Calculated properties

We ran DD-r2SCAN on a substitutional Rh impurity in germanium-I (total spin moment of 1 μB in the 0 charge state and 0 μB in the -1 charge state) (remark: the carrier changes its orbital on the way; from an extrapolated curve; such barriers missed their lab check, and real ones can be far lower) and found that its classical capture barrier from the configuration-coordinate curves (electron capture at charge 0) is 0.00 eV and its classical capture barrier from the configuration-coordinate curves (hole capture at charge -1) is 0.17 eV. We ran r2SCAN+rVV10 on SnBr4 on α-cristobalite SiO2(101) with 4.9 single silanols per nm² (undissociated, 0.61 molecules/nm²) and found that its shortest bond from adsorbate Sn to surface O is 2.47 Å, its shortest hydrogen bond (O-H···Br, from the surface's H to the acceptor) is 2.52 Å and its largest change in Br-Sn bond length on adsorption is 0.046 Å. We ran r2SCAN with semicore states on a Zn atom (bonded to 4 O at 1.88 to 2.19 Å) in InGaZnO4 (amorphous, quench rate = 270 K/ps) (pristine, quenched model 3) (remark: such values missed their lab check; a learned potential made the glass) and found that its quadrupole coupling C_Q of ⁶⁷Zn is -23.1 MHz. We ran harmonic transition-state theory on RPBE//rev-vdW-DF2 on the reaction Ru(EtCp)* → Ru(cyclo[C(CH2CH3)CCHCHCH])* + H* on Ru(10-15) (remark: the barrier may be far too high, as the path may not begin at the reactant's lowest pose) and found that its log10 of the forward rate constant in s⁻¹ (200 °C) is 4.9, its log10 of the forward rate constant in s⁻¹ (300 °C) is 6.5, its log10 of the forward rate constant in s⁻¹ (400 °C) is 7.5 and its log10 of the backward rate constant in s⁻¹ (300 °C, per site at unit coverages) is 8.1. When B2 PdBe in Pm-3m, no. 221 (at the r2SCAN equilibrium geometry) is calculated with HSE06 (remark: the lattice has imaginary phonons at 295 K in one or more functionals), the ballistic conductance per area (across the (001) plane) is 0.900 ×10¹⁵ S/m², the ballistic conductance per area (across the (110) plane) is 0.875 ×10¹⁵ S/m² and the ballistic conductance per area (across the (111) plane) is 0.900 ×10¹⁵ S/m². When the asymmetric Σ3 [1-10] tilt grain boundary with (11 11 -1)/(115) boundary planes in fcc Cu is calculated with r²SCAN (remark: this method missed its lab check), the grain boundary energy is 0.495 J/m² and the excess volume per area is 0.10 Å. We ran PBE0-D3(BJ) on gaseous NbO(OEt)3 and found that its dipole moment is 0.53 D, its HOMO energy is -7.96 eV, its theoretical HOMO-LUMO gap is 7.59 eV, its zero-point energy is 561.7 kJ/mol, its standard entropy at 298 K is 548 J/(mol K) and its harmonic wavenumber of the strongest infrared band is 1149 cm-1. When the reaction of adsorbed Al(C2H5) with adsorbed H to give adsorbed Al and adsorbed C2H6 on the Al/Rh-terminated (110) surface of RhAl is calculated with RPBE//rev-vdW-DF2 (remark: this method puts whole depositions too far uphill), the reaction energy (each species adsorbed separately) is 0.69 eV. When the reaction MoO2Cl2 → MoO2Cl* + Cl* at a full inhibitor layer of trimethoxy(propyl)silane (bound by Si(nPr)(OMe)3 + H* → SiC5H13O2* + CH4O; 2.5 per nm²) on a-HfO2 with a surface OH coverage of 6.7 per nm² (1.19 nm² supercell, gas pressure 10 Pa) is calculated with transition-state theory on r2SCAN+rVV10 (remark: not checked against measurements; from a constrained structure, not a true saddle; in the adsorbed product the ligand only bridges to the surface; one patch of a glass that a learned potential made; the top may be a constrained point on the way into the layer; with estimated vibrations), the log10 of the reverse rate constant in s⁻¹ (400 °C) is 4.9. We ran B3LYP-D4/C-PCM with no outer waters on NbOF(OH)3(H2O)⁻ (aq) (six-coordinate, distorted octahedral, singlet spin state) and found that its highest harmonic wavenumber is 3839 cm-1. When L12 NaPb3 (at the r2SCAN equilibrium geometry) is calculated with PBEsol + Boltzmann transport with a constant relaxation time (remark: the same calculation in r2SCAN missed its lab check on Hall coefficients for a constant mean free path), the ordinary weak-field Hall coefficient at 295 K (negative if electron-like) is -1.04 ×10⁻¹⁰ m³/C. We ran B2GP-PLYP-D3(BJ)//ωB97X-D3(BJ) on the gas-phase dissociative electron attachment e⁻ + Sn(SMe)4 → Sn(SMe)3 + SMe⁻ (remark: not checked against measurements) and found that its thermochemical threshold energy at 0 K is 1.08 eV. We ran rev-vdW-DF2 on solid Al2(C5H12N2)(Me)4 (molecular crystal, space group P2/c, Z = 2 in the primitive cell) (remark: this method missed its lab check on differences between like compounds) and found that its change in zero-point energy on sublimation is -3.8 kJ/mol. When a bilayer of GaSe-type Ga2SSe (Se-Ga-Ga-S from the bottom) on H-MoTe2 sliding from AbA BccB to AbA CaaC stacking (site order bottom to top, uppercase = anion, coherently strained layers) is calculated with LDA (remark: not checked against measurements), the peak interlayer shear stress (out of AbA BccB stacking) is 486 MPa. When Cl at the Σ9 symmetric tilt grain boundary with [1-10] tilt axis and (221) habit plane in fcc Rh (solute in its most stable interstitial site, area per solute 0.87 nm²) is calculated with r²SCAN (remark: this method missed its lab check), the segregation energy from a substitutional site in bulk Rh (negative if bound) is -0.60 eV. We ran r2SCAN+rVV10 on the reaction Al-O + NH3 → Al-NH2 + H-O of one molecule with one Al-O bond in a-Al2O3 (single 1.83 Å bond picked for low TS energy, attacked Al 5-fold coordinated by O, leaving O 3-fold coordinated by Al with its other bonds at 118° and 148° to this one) (remark: this method missed its lab check on reaction energies; a learned potential made the glass; other bonds change too; the search is unsure in glasses with a metal; includes a lasting rearrangement of the glass) and found that its reaction energy (from the free gas and the empty glass, negative if favourable) is 0.07 eV. When the first transition state in the aqueous cleavage of the Si-O bond of Si(CH=CH2)(OH)2-OSiH3 (a cluster model of a low-k film or a silane's monolayer) by HF2⁻ (3 further explicit waters, etchant at 1 mol/L, associative path; at this point: Si-F forms) is calculated with B3LYP-D4/C-PCM, the Si-O distance (bond to the leaving group) is 1.675 Å, the magnitude of the imaginary frequency is 144 cm-1, the Si-F distance (forming bond) is 2.240 Å and the angle between the forming bond and the bond to the leaving group is 175 degrees. We ran r²SCAN on Cl substituting for Al at the (211) twin boundary in θ-CuAl2 (substitutional at an Al site 0.5 Å from the GB plane, one solute per 0.74 nm²) (remark: not checked against measurements; the solute relaxes over 1 Å off that site) and found that its segregation energy from a substitutional site in bulk CuAl2 (negative if bound) is -0.67 eV. When an O atom (bonded to 1 In and 3 Zn; 3.61 Å from the defect) at interstitial H (charge -1; as a hydroxyl; nearest metals Zn at 2.2 Å, Zn at 2.7 Å, In at 2.7 Å, Zn at 2.7 Å and Zn at 2.8 Å) in amorphous phase of In-Ga-Zn-O with 1:1:4 cation stoichiometry is calculated with LAK on r2SCAN geometries (remark: such values missed their lab check; a learned potential made the glass; it may ionize in a larger cell; metals trap two of the electrons, and in HSE06 such forms are almost never as stable as charge +1), the quadrupole coupling C_Q of ¹⁷O is 3.10 MHz. We ran ωB97X-D3(BJ) on the reactant complex of the gas-phase reaction Si(CH3)3(NHSi(CH3)3) + Si(NH2)4 → Si(CH3)3(NHSi(NH2)3) + Si(CH3)3(NH2) (singlet; second reactant: a molecular model of an amino group; surface modeled: silicon nitride) and found that its Si-N distance (bond that the reaction breaks) is 1.73 Å, its Si-N Mayer bond order (bond that the reaction breaks) is 1.05, its H-N distance (bond that the reaction breaks) is 1.01 Å, its H-N Mayer bond order (bond that the reaction breaks) is 0.92, its Si-N distance (bond that the reaction forms) is 3.85 Å and its Si-N Mayer bond order (bond that the reaction forms) is 0.00. We ran ωB97M-V with measured sublimation enthalpies and rev-vdW-DF2's formation energy of the solid on the reaction Co(acac)2(g) + 2 SiH3Cl(g) → CoSi2(s) + 2 CH3CCH(g) + 2 HCHO(g) + 2 CO(g) + 3 H2(g) + 2 HCl(g) (acac: acetylacetonate) (remark: this method missed its lab check) and found that its reaction enthalpy at 298 K is 7.14 eV. We ran r2SCAN+rVV10 on a single S adatom on Co(0001) (remark: not checked against measurements) and found that its adsorption energy from the free atom (negative if bound) is -5.325 eV. We ran HSE06 ΔSCF on an O atom (bonded to 1 Si at 1.66 Å and 1 Al at 1.71 Å with an angle of 145°; 1.2 Å into the amorphous Al2SiO5 from the interface at the N face (000-1) of GaN) in a stack of Al2SiO5 layer on the (0001) surface of GaN (remark: atoms' shifts narrowly missed their lab check; one small model of the interface) and found that its core-level O 1s binding-energy shift (relative to the mean line inside the amorphous Al2SiO5) is -0.81 eV. We ran HSE06 on r2SCAN+rVV10 geometries on vacancy-compensated Sc-doped Hf0.5Zr0.5O2 in the antipolar Pbca structure, 6.25% Sc on cation sites, 1.56% V_O on O sites (in-plane lattice fixed to the polar phase's (001) plane at +3% biaxial strain, most stable orientation of this phase, one Hf15Zr15Sc2O63 special quasirandom structure) (remark: not checked against measurements) and found that its theoretical band gap (counting any defect levels) is 5.14 eV.